{"compound": "hexagonal Ti2GeN", "space_group": "P63/mmc", "method": "HSE", "elastic constant C33 [GPa]": 333.6, "elastic constant C44 [GPa]": 129.8, "ν (Hill average)": 0.278}
{"compound": "hexagonal ZnMoN2", "space_group": "P63/mmc", "method": "GGA-PBEsol", "elastic constant C33 [GPa]": 479.5, "elastic constant C44 [GPa]": 61.46, "ν (Hill average)": 0.318, "speed of sound (longitudinal, polycrystalline) [km/s]": 7.247, "shear sound speed (polycrystalline) [km/s]": 3.744, "Θ_D (elastic) [K]": 586.2}
{"compound": "tetragonal Cu4As", "space_group": "I4/m", "method": "N12", "elastic constant C33 [GPa]": 161.8, "elastic constant C44 [GPa]": 47.19, "ν (Hill average)": 0.378, "speed of sound (longitudinal, polycrystalline) [km/s]": 4.384, "shear sound speed (polycrystalline) [km/s]": 1.941, "Θ_D (elastic) [K]": 282.0}
{"compound": "YGeS", "space_group": "P4/nmm", "method": "GGA-PBEsol", "elastic constant C33 [GPa]": 154.9, "elastic constant C44 [GPa]": 38.64, "ν (Hill average)": 0.236, "speed of sound (longitudinal, polycrystalline) [km/s]": 5.542, "shear sound speed (polycrystalline) [km/s]": 3.256, "Θ_D (elastic) [K]": 394.6}
{"compound": "tetragonal Sc4AuGa3", "space_group": "P4/mmm", "method": "GGA-PBEsol", "elastic constant C33 [GPa]": 111.7, "elastic constant C44 [GPa]": 66.79, "ν (Hill average)": 0.317, "speed of sound (longitudinal, polycrystalline) [km/s]": 4.651, "shear sound speed (polycrystalline) [km/s]": 2.407, "Θ_D (elastic) [K]": 304.0}
{"compound": "tetragonal MgCuZn2Se4", "space_group": "I-42m", "method": "GGA-PBEsol", "elastic constant C33 [GPa]": 77.19, "elastic constant C44 [GPa]": 22.87, "ν (Hill average)": 0.393, "speed of sound (longitudinal, polycrystalline) [km/s]": 4.056, "shear sound speed (polycrystalline) [km/s]": 1.702, "Θ_D (elastic) [K]": 202.6}
{"compound": "tetragonal Zr2Ni2Ag", "space_group": "P4/mbm", "method": "GGA-PBEsol", "elastic constant C33 [GPa]": 193.6, "elastic constant C44 [GPa]": 62.45, "ν (Hill average)": 0.335, "speed of sound (longitudinal, polycrystalline) [km/s]": 5.155, "shear sound speed (polycrystalline) [km/s]": 2.570, "Θ_D (elastic) [K]": 340.2}
{"compound": "rhombohedral Sc4PtCu2Ga", "space_group": "R-3m", "method": "GGA-PBEsol", "elastic constant C33 [GPa]": 193.0, "elastic constant C44 [GPa]": 42.00, "ν (Hill average)": 0.317, "speed of sound (longitudinal, polycrystalline) [km/s]": 4.912, "shear sound speed (polycrystalline) [km/s]": 2.543, "Θ_D (elastic) [K]": 328.6}
{"compound": "SnC5Si2", "space_group": "I-4", "method": "r²SCAN", "elastic constant C33 [GPa]": 414.2, "elastic constant C44 [GPa]": 223.5, "ν (Hill average)": 0.177, "hardness (Vickers, empirical estimate) [GPa]": 27.81, "speed of sound (longitudinal, polycrystalline) [km/s]": 9.945, "shear sound speed (polycrystalline) [km/s]": 6.227}
{"compound": "Ti7Ni3", "space_group": "P63mc", "method": "GGA-PBEsol", "elastic constant C33 [GPa]": 153.1, "elastic constant C44 [GPa]": 27.57, "ν (Hill average)": 0.429, "speed of sound (longitudinal, polycrystalline) [km/s]": 5.396, "shear sound speed (polycrystalline) [km/s]": 1.902, "Θ_D (elastic) [K]": 262.2}
{"compound": "rhombohedral Ag4GeSb3Te8", "space_group": "R-3m", "method": "GGA-PBEsol", "elastic constant C33 [GPa]": 78.78, "elastic constant C44 [GPa]": 31.25, "ν (Hill average)": 0.336}
{"compound": "tetragonal Ca4Pd2N", "space_group": "I4/mmm", "method": "GGA-PBEsol", "elastic constant C33 [GPa]": 85.99, "elastic constant C44 [GPa]": 13.42, "ν (Hill average)": 0.327, "speed of sound (longitudinal, polycrystalline) [km/s]": 4.437, "shear sound speed (polycrystalline) [km/s]": 2.248, "Θ_D (elastic) [K]": 264.9}
{"compound": "tetragonal FrCdP", "space_group": "P4/nmm", "method": "GGA-PBEsol", "elastic constant C33 [GPa]": 17.45, "elastic constant C44 [GPa]": 13.82, "ν (Hill average)": 0.191, "speed of sound (longitudinal, polycrystalline) [km/s]": 2.435, "shear sound speed (polycrystalline) [km/s]": 1.505, "Θ_D (elastic) [K]": 159.0}
{"compound": "Ti2TaNi2Al5", "space_group": "P4/mbm", "method": "GGA-PBEsol", "elastic constant C33 [GPa]": 262.5, "elastic constant C44 [GPa]": 107.4, "ν (Hill average)": 0.270, "speed of sound (longitudinal, polycrystalline) [km/s]": 6.473, "shear sound speed (polycrystalline) [km/s]": 3.633, "Θ_D (elastic) [K]": 493.2}
{"compound": "Sr6Sb3O2", "space_group": "I4/mmm", "method": "GGA-PBEsol", "elastic constant C33 [GPa]": 77.51, "elastic constant C44 [GPa]": 18.39, "ν (Hill average)": 0.289, "speed of sound (longitudinal, polycrystalline) [km/s]": 3.870, "shear sound speed (polycrystalline) [km/s]": 2.109, "Θ_D (elastic) [K]": 227.4}
{"compound": "trigonal Mg2Ag3In", "space_group": "P-3m1", "method": "GGA-PBEsol", "elastic constant C33 [GPa]": 161.9, "elastic constant C44 [GPa]": 24.04, "ν (Hill average)": 0.341, "speed of sound (longitudinal, polycrystalline) [km/s]": 3.976, "shear sound speed (polycrystalline) [km/s]": 1.954, "Θ_D (elastic) [K]": 248.8}
{"compound": "tetragonal LaRhGa", "space_group": "P4/nmm", "method": "GGA-PBEsol", "elastic constant C33 [GPa]": 99.72, "elastic constant C44 [GPa]": 18.20, "ν (Hill average)": 0.305, "speed of sound (longitudinal, polycrystalline) [km/s]": 3.801, "shear sound speed (polycrystalline) [km/s]": 2.013, "Θ_D (elastic) [K]": 240.2}
{"compound": "hexagonal BaMo3Te3", "space_group": "P63/m", "method": "GGA-PBEsol", "elastic constant C33 [GPa]": 195.4, "elastic constant C44 [GPa]": 41.80, "ν (Hill average)": 0.260, "speed of sound (longitudinal, polycrystalline) [km/s]": 3.611, "shear sound speed (polycrystalline) [km/s]": 2.057, "Θ_D (elastic) [K]": 232.6}
{"compound": "tetragonal CaAuBi2", "space_group": "P4/nmm", "method": "GGA-PBEsol", "elastic constant C33 [GPa]": 76.70, "elastic constant C44 [GPa]": 14.26, "ν (Hill average)": 0.370, "speed of sound (longitudinal, polycrystalline) [km/s]": 2.682, "shear sound speed (polycrystalline) [km/s]": 1.219, "Θ_D (elastic) [K]": 138.3}
{"compound": "hexagonal Sc5Te3", "space_group": "P63/mcm", "method": "HSE", "elastic constant C33 [GPa]": 157.4, "elastic constant C44 [GPa]": 26.33, "ν (Hill average)": 0.304}
{"compound": "Al4Ti3C6", "space_group": "R-3m", "method": "HSE", "elastic constant C33 [GPa]": 416.7, "elastic constant C44 [GPa]": 137.2, "ν (Hill average)": 0.227}
{"compound": "hexagonal Mo2Ga2C", "space_group": "P63/mmc", "method": "GGA-PBEsol", "elastic constant C33 [GPa]": 374.7, "elastic constant C44 [GPa]": 85.21, "ν (Hill average)": 0.270}
{"compound": "rhombohedral Co4ZnGa3", "space_group": "R-3m", "method": "r²SCAN", "elastic constant C33 [GPa]": 379.4, "elastic constant C44 [GPa]": 92.71, "ν (Hill average)": 0.277, "speed of sound (longitudinal, polycrystalline) [km/s]": 6.050, "shear sound speed (polycrystalline) [km/s]": 3.360, "Θ_D (elastic) [K]": 494.3}
{"compound": "tetragonal Sc2Ge", "space_group": "P4/nmm", "method": "GGA-PBEsol", "elastic constant C33 [GPa]": 209.2, "elastic constant C44 [GPa]": 54.77, "ν (Hill average)": 0.234, "speed of sound (longitudinal, polycrystalline) [km/s]": 5.872, "shear sound speed (polycrystalline) [km/s]": 3.462, "Θ_D (elastic) [K]": 420.8}